In experiments on Hf on GaAs, the Schottky barrier for electrons is 0.72 eV (300 K, n-type, chemically etched surface, photoresponse) and the Schottky barrier for holes is 0.68 eV (300 K).
Q: What does r2SCAN with HSE06 band edges give for Hf in contact with GaAs(001) (remark: this method failed a lab check: a barrier's change between two contacts on one III–V crystal; this method failed a lab check: a barrier's change between two nitrides or other such compounds on Si or Ge)?
A: The electron Schottky barrier is 0.57 eV and the hole Schottky barrier is 0.66 eV.

Q: What does r2SCAN with HSE06 band edges give for Mg₂La in contact with AlGaSb₂(110) (remark: this method failed its lab check)?
A: The electron Schottky barrier is 0.25 eV and the hole Schottky barrier is 0.60 eV.